{"compound": "4H-SiC", "space_group": "P63mc", "system": "+2% biaxial strain in the (11-20) plane", "method": "EDIP (force field)", "strain-induced change in total energy [meV atom⁻¹]": 12.45, "direction-averaged in-plane stress σip (positive for tension) [GPa]": 9.397}